ωB97M-V//ωB97X-D3(BJ) gives gaseous CoCp(C4H6) (name: (butadiene)(cyclopentadienyl)cobalt) a Co 3d character of the orbital vacated on vertical ionization of 83 %, a C 2p character of the orbital vacated on vertical ionization of 13 % and an rms radius of the orbital vacated by ionization without geometry relaxation of 1.1 Å.